Calculated properties

| compound | case | method | remark | activation enthalpy at 298 K relative to the separated reactants on the singlet surface [kJ/mol] |
|---|---|---|---|---|
| gas-phase reaction Rh(hfac)(CO)2 + SiH2Cl2 → Rh(SiH2Cl)(hfac)Cl(CO)2 | hfac: hexafluoroacetylacetonate | PW6B95-D3(BJ)//ωB97X-D3(BJ) | the same calculation in ωB97M-V missed its lab check on activation energies | 89.9 |
| the gas-phase protolysis Ti(CH3)Cl3 + HI → Ti(CH3)Cl2I + HCl | - | CCSD(T)//ωB97X-D3(BJ) | the same calculation in ωB97M-V missed its lab check on activation energies; its basis overbinds saddles with such heavy atoms, so the barrier is probably too low | 53.7 |